DFT results

Within EAM (force field), NiPtAl in Pnma (remark: doubtful: it relaxed to a cell whose proportions differ from the given one's by over 8%) is found to have a bulk modulus B of 163 GPa.
Within DD-r2SCANH, the neutral Ca vacancy (VCa) in monoclinic K3CaHP2O8 in C2/m (60 atoms per supercell) is found to have a calculated widest DOS gap near the Fermi level E_F of 6.199 eV, a total magnetization of the cell of 2 μ_B and a largest single-site spin moment (m_max) of 0.498 μ_B.
orthorhombic HfNAt in Pmmn was studied in r2SCAN+rVV10, where its orientationally averaged effective hole mass (harmonic average) equals 0.292 m_0.
Within r2SCAN+SOC, a (11-20) slab of trigonal HfZr2TiN4 in P3m1 (film 6.2 angstroms in thickness) is found to have a density of electronic states g(E) within roughly 0.2 eV on either side of the Fermi level of 0.519 states/eV per atom.
As-site Sn (SnAs) (site 1 of 2) in orthorhombic InGa5P3As3 in Pmm2 (1 out of 6) was studied in PBEsol, where its substitution energy E_sub equals 1.5 eV.
A (1 0 1) slab of tetragonal TaV2Fe3 in P4/mmm (film 10.7 angstroms in thickness) was studied in PBEsol, where its density of electronic states g(E) within roughly 0.2 eV on either side of the Fermi level equals 0.728 states/eV per atom.
Within optPBE-vdW, monoclinic In5Ga2P2As5 in Cm is found to have a calculated HOMO-LUMO gap of 0.000 eV.
Within PBEsol, a (1 1 0) slab of tetragonal Hf4PdCu in P4/mmm (film 4.5 angstroms in thickness) is found to have a density of electronic states g(E) within roughly 0.2 eV on either side of the Fermi level of 1.249 states/eV per atom.